{"compound": "Ru at the Σ19 (331) symmetric tilt boundary about the [1-10] axis in fcc Cu", "system": "solute at its minimum-energy site, area per solute 1.11 nm²", "method": "r2SCAN meta-GGA", "shortest Ru-Cu distance from the solute [Å]": 2.55, "Bader charge of the Ru solute [e]": -0.23, "Hirshfeld magnetic moment of the Ru solute [μB]": 0.00, "Voronoi volume of the Ru solute [Å³]": 12.4}
{"compound": "diamond (carbon)", "system": "substitutional Tc atom (TcC), charge +1, spin 1, about Td symmetry, nucleus: Tc with 12 C at 1.84 to 2.58 Å, part of the defect and with the most spin", "method": "PBEsol on HSE06 geometries", "net spin on the atom (in its Voronoi cell) [electrons]": 1.442}
{"compound": "c-indium sesquioxide", "system": "defect pair of a Mg atom occupying an In lattice site and a N atom occupying an O lattice site (MgIn–NO), charge +1, spin 1/2, on the In site with 6 O at a mean 2.19 Å, about C1 symmetry, nucleus: In with 5 O at 2.16 to 2.20 Å and 1 N at 2.27 Å, 2.27 Å from the atom with the most spin", "method": "DD-PBE0 on HSE06 geometries", "quadrupole coupling eQVzz/h of ¹¹⁵In [MHz]": 127, "net spin on the atom (in its Voronoi cell) [electrons]": -0.001}
{"compound": "amorphous Ga-Zn mixed oxide with a molar Ga-to-Zn ratio of 5:1", "system": "O atom (bonded to 2 Ga and 1 Zn at 1.82 to 2.07 Å), pristine structure from quench run 8", "method": "HSE06 on r²SCAN geometries", "remark": "such values missed their lab check; a learned potential made the glass; the sign means little, as η is near 1", "quadrupole coupling C_Q of ¹⁷O [MHz]": 4.51}
{"compound": "Al(C2H5)2(hfac) adsorbed on Al/Cu-terminated η2-CuAl(001) (axes b < c < a)", "system": "hfac: hexafluoroacetylacetonate", "method": "rev-vdW-DF2", "longest C-F bond length within the adsorbate [Å]": 1.37}
{"compound": "Rh(111)/Pca2_1-Hf0.5Zr0.5O2(111)/Rh(111) junction in short circuit", "system": "6 cation planes thick, ordered alloy, fcc Rh strained to fit the film, abrupt single-domain model, polarization counted from cubic fluorite, with 1/2 O added for each outermost cation at its top interface, at the top electrode", "method": "RPBE on r²SCAN+rVV10 geometries", "remark": "the same calculation in r2SCAN+rVV10 missed its lab check; includes any change in the interface's bonding", "change in the electron barrier on polarization switching (pointing away from the electrode minus toward it) [eV]": -0.18}
{"compound": "hydroxylated wurtzite ZnO(10-10), with 3.0 terminal OH, 3.0 bridging OH and 3.0 H2O per nm²", "system": "C atom (in C2H3O2; bonded to 2 O and C) of reacted acetic acid (split into C2H3O2 (on Zn) and H (on O)), coverage 0.75 per nm²", "method": "PBEsol ΔSCF on r²SCAN+rVV10 geometries", "remark": "not checked against measurements; other products may be lower; less sure, as electrons probably drifted into a level that the hole pulls down", "core-level C 1s binding-energy shift (relative to C bonded to 2 O and C in gaseous AcOH) [eV]": -2.14}
{"compound": "amorphous phase of HfSiO4", "system": "reaction Si-O + H2S → Si-SH + H-O of one molecule with one Si-O bond, one 1.61 Å Si–O bond picked for a low transition state and a low product, attacked Si bonded to 4 O, leaving O bonded to 1 Si and 1 Hf at 137° to the bond", "method": "r²SCAN+rVV10", "remark": "a learned potential made the glass; other bonds change too; the attacked bond doesn't fully break", "zero-point correction to the reaction energy (from the free gas and the empty glass) [eV]": 0.14}
{"compound": "amorphous In-Ga-Zn oxide (In:Ga:Zn = 3:1:1)", "system": "O atom (neighbours Zn at 2.12 Å (which has 4 O), In at 2.12 Å (4 O), In at 2.14 Å (4 O), In at 2.18 Å (6 O); 1.92 Å from the defect) at an O vacancy holding one H (charge +1; as H on metal; the missing O was bonded to 3 In and 1 Zn; nearest metals In at 2.1 Å, In at 2.2 Å, Zn at 2.2 Å, In at 2.4 Å and Ga at 2.9 Å)", "method": "r2SCAN meta-GGA", "remark": "not checked against measurements; a learned potential made the glass; without the cell's charged background, about 0.2 eV higher per unit of positive charge; with the core hole its sign may differ", "initial-state O 1s binding-energy shift (relative to its element's mean in the defect-free film) [eV]": 0.16, "initial-state O 1s binding-energy shift (relative to the same atom without the defect) [eV]": 0.73}
{"compound": "amorphous InGaZnO4 cooled from the melt at 270 K/ps", "system": "O atom (neighbours Ga at 1.87 Å (which has 4 O), Zn at 1.95 Å (4 O), Zn at 2.01 Å (5 O), Zn at 2.43 Å (5 O)), melt-quench model no. 6, without defects, 1 eV smearing, energy calibration from the experimental ZnO peak position", "method": "LAK with a full core hole on r²SCAN geometries", "remark": "not checked against measurements; a learned potential made the glass", "peak cross-section of the O K-edge absorption (1st of 2 peaks) [Mb]": 1.24, "peak cross-section of the O K-edge absorption (2nd of 2 peaks) [Mb]": 0.42}
{"compound": "dissociation step H2(a) → 2 H(a) over Mo(110) with an adlayer of 3.6 PF3 per nm²", "system": "lateral cell area: 1.12 nm²", "method": "optB88-vdW//rev-vdW-DF2", "remark": "the same calculation in rev-vdW-DF2 missed its lab check on clean surfaces' barriers; any barrier to entering the layer is left out", "energy of the transition state relative to the gas-phase reactant [eV]": -0.28}
{"compound": "zinc-blende GeSi", "system": "defect pair of a Si vacancy defect and interstitial H (Vac(Si)–H(i)), ordered alloy, total magnetic moment 2 μB for q = -1 and 1 μB for q = -2", "method": "HISS", "remark": "the spin is unsure; such barriers missed their lab check, and real ones can be far lower", "Marcus capture barrier (electron capture at charge -1) [eV]": 0.00, "Marcus capture barrier (hole capture at charge -2) [eV]": 1.33}